Sb₂Te₂Se (#160); r²SCAN+rVV10 and r²SCAN (remark: signs depend on the cell's orientation); piezo coefficient d15: -66.1 pC/N; piezo coefficient d22: 45.9 pC/N; piezo coefficient d31: 2.7 pC/N; piezo coefficient d33: -24.2 pC/N